Computed values

With PBEsol, we obtain for Nb2Ni3RhAl6 (I4mm, tetragonal) a mean density of states in a window of roughly ±0.4 eV centred on EF of 0.482 states/eV per atom. With r²SCAN, we obtain for Al3Te2Se (C2/m, monoclinic) a mean density of states in a window of roughly ±0.4 eV centred on EF of 0.380 states/eV per atom and a largest normal-mode wavenumber at the simulation cell's Brillouin-zone center of 291.5 1/cm. With HSE12, we obtain for ZrSe (Pnma, orthorhombic) (cell parameters taken from TiSe) a mean density of states in a window of roughly ±0.4 eV centred on EF of 0.231 states/eV per atom. With AM05, we obtain for YCuTe2O8 (P-1, triclinic) a mean density of states in a window of roughly ±0.4 eV centred on EF of 0.229 states/eV per atom. Calculations on antiperovskite Co3InN with HSE06 yield a mean density of states in a window of roughly ±0.4 eV centred on EF of 0.264 states/eV per atom, a spin polarisation near the Fermi level of -52.79 % and a maximum local spin moment of 1.152 μB. Calculations on BaSr3Ni4Si4 (I4mm, tetragonal) (under 1 GPa pressure) with N12 yield a mean density of states in a window of roughly ±0.4 eV centred on EF of 0.682 states/eV per atom. With revTPSS, we obtain for Nb6RuIr (Pm-3) a mean density of states in a window of roughly ±0.4 eV centred on EF of 0.703 states/eV per atom. Calculations on La2Zn2Al4SiGe (Amm2, orthorhombic) with PBEsol yield a mean density of states in a window of roughly ±0.4 eV centred on EF of 0.453 states/eV per atom, an isotropic shear modulus μ (Hill approximation) of 41.36 GPa, a VRH-averaged elastic modulus E of 106.7 GPa, a largest normal-mode wavenumber at the simulation cell's Brillouin-zone center of 335.0 1/cm, a mixing enthalpy with respect to I4mm LaZnAl2Si and I4mm LaZnAl2Ge of -0.036 meV/atom and a Poisson's ratio (Voigt–Reuss–Hill average) of 0.290. With mBEEF, we obtain for Hf3Ta3Sn2 (R32) a mean density of states in a window of roughly ±0.4 eV centred on EF of 1.054 states/eV per atom and a mixing enthalpy with respect to Pm-3n Hf3Sn and Pm-3n Ta3Sn of 44.62 meV/atom. Calculations on WMo2Mn (Imm2, orthorhombic) with r²SCAN yield a mean density of states in a window of roughly ±0.4 eV centred on EF of 0.944 states/eV per atom and a largest normal-mode wavenumber at the simulation cell's Brillouin-zone center of 262.4 1/cm. Calculations on LaHgHfP3 (P21/m, monoclinic) (cell parameters taken from LaHgHfAs3) with r2SCAN+D3(BJ) yield a mean density of states in a window of roughly ±0.4 eV centred on EF of 0.166 states/eV per atom. With r²SCAN, we obtain for CuInAlGa3O8 (R3m, rhombohedral) a mean density of states in a window of roughly ±0.4 eV centred on EF of 0.399 states/eV per atom, a largest normal-mode wavenumber at the simulation cell's Brillouin-zone center of 742.1 1/cm and a mixing enthalpy with respect to F-43m CuInAl4O8 and F-43m CuInGa4O8 of 2.529 meV/atom.